Nb randomly substituted for Al in aluminum [Fm-3m, No. 225] (concentration of 5.8 per 100 host sites) was studied in PBEsol, where its root mean square deviation (RMSD) of atomic positions from the lattice sites equals 0.06 Å and its maximum principal strain of any cell against the equal-volume ideal crystal, uncertainty up to 2 percentage points equals 0.7 %.